Calculated properties

We ran PBE+D3 on LiGaSeS in Cm and found that its bulk elastic modulus is 42 GPa.

We ran PBEsol on SnGeSi4O12 in C2 and found that its mean bond length at the Ge site for 4-fold coordination is 1.747 Å and its mean bond length at the Sn site for 4-fold coordination is 1.932 Å.